PET-OMat-S (machine-learned potential) run on Fe5S4 (I4/m) (remark: doubtful: it relaxed to a cell whose proportions differ from the given one's by over 8%) finished: K0 = 13 GPa